## Mo(110) covered by a half-monolayer O adlayer in threefold hollows, (2×1) periodicity, one impact of a neutral 50 eV Ar atom, incident at 75° from the normal, on a line that passes 1.74 Å from O 1.1 Å above the top and 1.92 Å from O 1.1 Å above the top, slab at 0 K
r2SCAN+rVV10 on r2SCAN geometries results
remark: not checked against measurements; one trajectory, not a mean
reaction energy for initial slab + free projectile → relaxed slab + outgoing species at rest: 0.43 eV

## β-phase Si3N4(0001), clean and reconstructed, one impact of a neutral 25 eV N atom, impacting along the normal, with in-plane distances of 1.78 Å from N (0.8 Å below the surface top) and 0.46 Å from Si (1.9 Å below the surface top), at 0 K
PBEsol on r2SCAN geometries results
remark: not checked against measurements; one trajectory, not a mean
permanent energy change from the N impact (relaxed slab with the N and any ejected species at rest, vs. untouched slab and free projectile): -2.02 eV

## freestanding graphene, one impact of a neutral 50 eV Ar atom, 0 K slab, normal-incidence trajectory whose line lies 1.10 Å and 1.11 Å from two C atoms at the top
r2SCAN results
remark: not checked against measurements; a longer run might end differently; one trajectory, not a mean
reaction energy for initial slab + free projectile → relaxed slab + outgoing species at rest: 8.44 eV

## surface obtained by adding 10.2 Cl atoms per nm² to pristine Si(100) with tilted dimers in p(2×2) order, one impact of a neutral 35 eV Ar atom, normal incidence, aimed 0.1 Å from the highest Si atom, on a line passing 1.85 Å from an Cl 1.0 Å above the top and 0.10 Å from an Si at the top, slab at 0 K
r2SCAN results
remark: not checked against measurements; one trajectory, not a mean
reaction energy for initial slab + free projectile → relaxed slab + outgoing species at rest: 1.65 eV